Computed values

Compound & Space group & Functional & Wavelength at the reflectance minimum [nm] & Reflectance R(λ$_{dip}$) [%] \\
\hline
La$_3$Pt$_2$Zn$_2$Ge$_4$ & Immm & r2SCAN meta-GGA & 680 & 44 \\
rocksalt neodymium bismuthide & - & r²SCAN+rVV10 & 630 & 40 \\
La$_3$Ni$_2$Sn$_4$ & C2/m & r2SCAN meta-GGA & 400 & 44 \\
TiCu$_4$Zn$_3$ & P4/mmm & r2SCAN meta-GGA & 610 & 50 \\